| formula | space group | case | method | remark | result |
|---|---|---|---|---|---|
| magnesia (MgO) | Ibam, no. 72 | nitrogen-for-oxygen substitution (N_O) (site 1 of 3), 1 out of 24 | PBEsol | - | energy of substitution 5.93 eV |
| YNb2Al4 | I4/mmm | - | HSE06 | doubtful: the average over energy may be far from the value at the Fermi level itself, and can even change the other way | density of electronic states g(E) within roughly 0.4 eV on either side of the Fermi level 0.411 states/eV per atom |
| MgAu4Zn2Al | R-3m | Ge substituting for Al, 1 in 4 | HSE06 | doubtful: it includes the strain energy of another functional's geometry | energy of substitution 1.44 eV |
| Sc2CuGa3 | P3m1 | (11-20) surface, 8.4 Å film | HISS | doubtful: it includes the strain energy of another functional's geometry | surface energy γ 1.59 J/m² |
| Cd2SeTe | P-4m2 | - | r2SCAN | - | cell parameter a 4.497 angstrom; unit-cell edge length c 6.327 angstrom |
| Na₂TlPO₄ | I4̄2m, no. 121 | nitrogen-for-oxygen substitution (N_O), 1 out of 16 | HSE06 | doubtful: it includes the strain energy of another functional's geometry | energy of substitution 5.10 eV |
| (101̄1)-oriented V₇Co₆ surface | R3̄m, no. 166 | 4.0-Å-thick slab | r²SCAN+rVV10 | - | E_vac − E_F 4.32 eV |
| Mg₁₂RhIn₃ | P4/mmm, no. 123 | - | LDA | doubtful: it includes the strain energy of another functional's geometry | formation energy -0.13 eV atom⁻¹ |
| HfTiNbTe6 | Cm | - | rVV10 | - | density of electronic states g(E) within roughly 0.4 eV on either side of the Fermi level 0.579 states/eV per atom; arithmetic mean of the Voigt and Reuss shear moduli 14.09 GPa; VRH Young's modulus 36.60 GPa; maximum zone-centre vibrational frequency of the computational cell 236.2 cm⁻¹; E_mix (ref. Hf₂NbTe₆ and Ti₂NbTe₆, both C2/m) 2.884 meV/atom; Poisson's ratio (Voigt–Reuss–Hill average) 0.299 |
| MnP-type iron monoarsenide | Pnma, no. 62 | - | HSEsol | not the ground state | magnetization M 0.97 μB/atom |
| Sr2ZnGa2 | C2/m | neutral Zn vacancy, 30-atom cell | r2SCAN | - | average outward relaxation of the first-neighbor shell around the defect 0.203 angstrom; displacement d_max of the most displaced host atom 0.272 angstrom |
| Zr5Te4 | I4/m | (101) surface, 14.3 Å film | r2SCAN | - | density of electronic states g(E) within roughly 0.2 eV on either side of the Fermi level 0.706 states/eV per atom |
| YSc₆InN₈ | P4/mmm, no. 123 | neutral indium on the scandium site (In_Sc) (site 2 of 3), 32-site supercell | HSE06 | - | theoretical HOMO-LUMO gap 1.311 eV |
| Na₄CdAs₂ | R3̄m, no. 166 | - | HSE06 | - | theoretical energy band gap 1.04 eV |
| La2Cu3Si | P63/mmc | (10-10) surface, 9.5 Å film | PBEsol | - | E_vac − E_F 2.48 eV |
| AgAl₂Te₄ | P4̄2m, no. 111 | - | HSE03 | - | density of electronic states g(E) within roughly 0.4 eV on either side of the Fermi level 0.384 states/eV per atom |